At the PBE+D3(BJ) level, a neutral Ta vacancy in 2H-TaS2 (P63/mmc) (24-atom cell, S-rich) shows a formation energy of 2.16 eV.
At the optB88-vdW level, the (100) facet of tetragonal indium aluminum arsenide (In₂AlAs₃) (I4̄m2) (4.2 Å film) shows an ionization energy of 5.21 eV.
At the RPBE level, Cu substituting for Zn in MgZnO2 (P3m1) (1 in 9) shows a net spin moment of the cell of 1 μB and a largest spin moment on one atom of 0.592 μB.
At the DFT (PBEsol) level, a substitutional P impurity at the As site (site 3 of 4) in monoclinic ordered GaAs₀.₈Sb₀.₂ (Cm) (1 in 12) shows a substitution energy of -0.12 eV.
Experiment gives Ge (Fd-3m) a vacancy formation energy of 192.9 kJ/mol. At the Tersoff (force field) level, a neutral Ge vacancy in hexagonal-diamond Ge (P63/mmc) (under +1.2% of biaxial strain in the (0001) plane, 36-atom cell, from the pure elements) shows a formation energy of 3.54 eV.
According to DFT (PBE), a substitutional Au impurity at the Zn site in tetragonal intermetallic Cu₄Zn (I4/m) (25% Au) has a density of states within about 0.4 eV of the Fermi level of 0.292 states/eV per atom.
According to HSE06 hybrid DFT, a slab cut parallel to the (110) plane of ZnGeAs₂ (about 8 Å thick, with P for the outermost As) has an ionization energy of 5.43 eV.
According to AM05, monoclinic titanium zirconium niobium silicide (Ti₂ZrNbSi₈) (Cm) has a calculated band gap of 0.00 eV.